Simulation summary

[HLE17] stannite Cu2CdSiTe4 (I-42m), -1% uniaxial strain along [100]: theoretical smallest valence-to-conduction band gap at the same k-point = 0.888 eV
[r²SCAN] MgCdSe2 (P-4m2): theoretical smallest valence-to-conduction band gap at the same k-point = 1.935 eV